DFT results

free-standing (112) slab of tetragonal (P42/nmc) HfO2 with 8 cation layers, indexed with a = 3.6 Å, b = 3.6 Å, c = 5.2 Å, slab cell relaxed in plane, per-area values normalized to the as-cut area, no adsorbates | one-shot HSE06 on r2SCAN+rVV10 orbitals and geometries (remark: not checked against measurements) | parent-crystal ΔE vs. bulk monoclinic (P21/c) 155.5 meV per cation